Simulation summary

crystal, symmetry, case, method, remark, heat of formation [eV atom⁻¹]
Hf1 Se6 V1 Zr1, R3, -, r2SCAN+D3(BJ), "doubtful: the cells may be in different spin or electronic states, so their differences needn't come from the stated change", -1.28
Mo1 S2 Ta1 Te2, Pm, -, PET-OMat-S (machine-learned potential), doubtful: it includes the strain energy of another functional's geometry, -0.61
Co4 Ga1 Sc5, P4/mmm, -, HSE, doubtful: it includes the strain energy of another functional's geometry, -0.54
Cl6 Mn1 Rh1, C2, "2D form, number of layers: 1", MS-PBEl, doubtful: it includes the strain energy of another functional's geometry, -0.83